According to GGA-PBEsol, B6P (boron subphosphide) (R-3m, No. 166) (-2% biaxial strain in the (10-10) plane) has an energy relative to the unstrained cell of 10.79 meV/atom and a mean in-plane stress, positive in tension of -10.21 GPa.
According to GFN1-xTB (tight binding), zinc blende aluminum monophosphide (+1.2% uniaxial strain along [110]) has an energy relative to the unstrained cell of 0.922 meV/atom and a uniaxial stress, positive in tension of 1.124 GPa.
At the rev-vdW-DF2 level, ordered W0.5Mo0.5Se2 (P-6m2, No. 187) (-2.4% biaxial strain in the (0001) plane) shows an energy relative to the unstrained cell of 17.32 meV/atom and a mean in-plane stress, positive in tension of -5.745 GPa.
According to PET-OMAD-S (machine-learned potential), ordered Ga0.5Al0.5As0.875Sb0.125 (Pm, No. 6) (-1% uniaxial strain along [001]) has an energy relative to the unstrained cell of 0.805 meV/atom and a uniaxial stress, positive in tension of -1.100 GPa.
At the SevenNet-l3i5 (machine-learned potential) level, a two-dimensional crystal of VSeTe (+0.75% uniaxial strain in its plane, at right angles to a shortest lattice vector) shows an energy relative to the unstrained cell of 0.299 meV/atom and a uniaxial stress, positive in tension of 0.373 N/m.
According to PET-OMat-S (machine-learned potential), cubic indium digermanate (+2% biaxial strain in the (001) plane) has an energy relative to the unstrained cell of 10.40 meV/atom and a mean in-plane stress, positive in tension of 7.339 GPa.
At the MACE-MPA-0 (machine-learned potential) level, WMo (Cmmm) (-1% biaxial strain in the (001) plane) shows an energy relative to the unstrained cell of 5.416 meV/atom and a mean in-plane stress, positive in tension of -5.600 GPa.
According to PET-OMat-S (machine-learned potential), manganese vanadium oxide (MnVO4) (Cmmm, No. 65) (+1% biaxial strain in the (001) plane) has an energy relative to the unstrained cell of 1.888 meV/atom and a mean in-plane stress, positive in tension of 2.983 GPa.
According to PET-OMat-S (machine-learned potential), cobalt platinum palladium silicide (CoPt4Pd3Si8) (Pm, No. 6) (+3.6% uniaxial strain along [100]) has an energy relative to the unstrained cell of 6.462 meV/atom and a uniaxial stress, positive in tension of 3.796 GPa.
At the LDA level, ordered Cd0.5Zn0.5Se0.5Te0.5 (P3m1, No. 156) (+1% biaxial strain in the (0001) plane) shows an energy relative to the unstrained cell of 1.346 meV/atom and a mean in-plane stress, positive in tension of 0.883 GPa.
According to GGA-PBEsol, Ga2AlAs2Sb (Imm2) (+2.25% uniaxial strain along [100], other dimensions held) has an energy relative to the unstrained cell of 4.517 meV/atom and a uniaxial stress, positive in tension of 2.583 GPa.
According to r²SCAN, ordered Sn0.5Ge0.25Si0.25 (P-4m2, No. 115) (-0.5% uniaxial strain along [110]) has an energy relative to the unstrained cell of 0.177 meV/atom and a uniaxial stress, positive in tension of -0.364 GPa.